{"compound": "Ga2ZrMg", "space_group": "P4/mmm, #123", "method": "r²SCAN", "density of states within about 0.2 eV of the Fermi level [states/eV per atom]": 0.283, "mean Fermi velocity [10⁵ m/s]": 7.568, "Drude plasma energy (mean over directions) [eV]": 5.522, "Drude plasma energy (in the basal plane) [eV]": 5.323, "Drude plasma energy (along c) [eV]": 5.899, "resistivity times mean free path, ρλ (mean over directions) [10⁻¹⁶ Ω m²]": 14.90}
{"compound": "CoNbSi2", "space_group": "P4/nmm, #129", "method": "HSE12s", "density of states within about 0.2 eV of the Fermi level [states/eV per atom]": 0.277}
{"compound": "ordered Sn0.5Ge0.25Si0.25", "space_group": "P3m1, #156", "method": "mBEEF", "density of states within about 0.2 eV of the Fermi level [states/eV per atom]": 0.189, "mean Fermi velocity [10⁵ m/s]": 4.212}
{"compound": "Nb4C3", "space_group": "R3m, #160", "method": "BEEF-vdW", "density of states within about 0.2 eV of the Fermi level [states/eV per atom]": 0.446}
{"compound": "AsAlNP", "space_group": "P2221", "method": "PBEsol", "density of states within about 0.2 eV of the Fermi level [states/eV per atom]": 0.135}
{"compound": "Nb3TaC2P2", "space_group": "P3m1, #156", "method": "HSE12+SOC", "density of states within about 0.2 eV of the Fermi level [states/eV per atom]": 0.258}
{"compound": "Sr2Fe2OS2Cl2", "space_group": "I4/mmm", "system": "+2% uniaxial strain along [001]", "method": "PBEsol", "density of states within about 0.2 eV of the Fermi level [states/eV per atom]": 0.399, "spin polarisation near the Fermi level [%]": -69.81, "largest spin moment on one atom [μB]": 3.353, "energy relative to the unstrained cell [meV/atom]": 1.834, "uniaxial stress, positive in tension [GPa]": 1.625}
{"compound": "Mg6GaSn", "space_group": "Amm2", "method": "BLYP", "density of states within about 0.2 eV of the Fermi level [states/eV per atom]": 0.381}
{"compound": "SnAg2Se3", "space_group": "Imm2, #44", "method": "r²SCAN", "density of states within about 0.2 eV of the Fermi level [states/eV per atom]": 0.060}
{"compound": "AlIrTa", "space_group": "Imma, #74", "method": "HSEsol", "density of states within about 0.2 eV of the Fermi level [states/eV per atom]": 0.608}
{"compound": "RuRh4Ti5", "space_group": "P4/mmm", "method": "LDA", "density of states within about 0.2 eV of the Fermi level [states/eV per atom]": 1.170}
{"compound": "TiGa2Al", "space_group": "I-4m2", "system": "on the lattice of ZrGa2Al", "method": "SCAN+rVV10", "density of states within about 0.2 eV of the Fermi level [states/eV per atom]": 0.367, "mean Fermi velocity [10⁵ m/s]": 5.730}
{"compound": "alpha-Sn", "system": "under biaxial strain of +1.2% in the (001) plane", "method": "r²SCAN+rVV10", "density of states within about 0.2 eV of the Fermi level [states/eV per atom]": 0.034, "energy relative to the unstrained cell [meV/atom]": 1.951, "mean in-plane stress, positive in tension [GPa]": 0.789}
{"compound": "Pb2PtCaO6", "space_group": "Cmmm, #65", "system": "uniaxial [100] strain of +4.5%", "method": "r²SCAN", "remark": "doubtful: the average over energy may be far from the value at the Fermi level itself, and can even change the other way", "density of states within about 0.2 eV of the Fermi level [states/eV per atom]": 0.161}
{"compound": "Al2Pt3Sc", "space_group": "P4/mmm, #123", "method": "HISS", "density of states within about 0.2 eV of the Fermi level [states/eV per atom]": 0.326}
{"compound": "GaAu2Y3", "space_group": "P4/mmm, #123", "system": "uniaxial [100] strain of +1.5%, laterally clamped", "method": "HSE12s+SOC", "density of states within about 0.2 eV of the Fermi level [states/eV per atom]": 0.468, "energy relative to the unstrained cell [meV/atom]": 2.095, "uniaxial stress, positive in tension [GPa]": 1.779}